First-principles data

Li5S2Cl (#14)
functional: r²SCAN+SOC
energy separation of the spin-split valence bands: 0.00 meV
spin-splitting parameter α of the valence band: 0.00 eV Å
spin-orbit-induced spin splitting in the conduction band: 0.00 meV
linear spin-splitting coefficient of the conduction band: 0.00 eV Å